Simulation summary

RPA@PBEsol//r2SCAN+rVV10 predicts that atomic O adsorbed on α-cristobalite SiO2(101) with 4.9 single silanols per nm² (0.61/nm² coverage) (remark: not checked against measurements; at best metastable, as a reacted form is lower in r2SCAN+rVV10; a bond of the surface opens) has an adsorption energy, negative when adsorption is favourable of -0.84 eV.